Simulation summary

## ordered GaP₀.₆₂₅As₀.₃₇₅ (space group No. 1), neutral P antisite on the As site (site 2 of 3), 32-atom simulation cell, with respect to the elemental phases
MS2 results
remark: doubtful: it includes the strain energy of another functional's geometry
formation energy: -0.19 eV

## AgBrCl, neutral missing Cl atom in a sheet, 36-atom simulation cell, with respect to the elemental phases
r2SCAN results
formation energy: 0.87 eV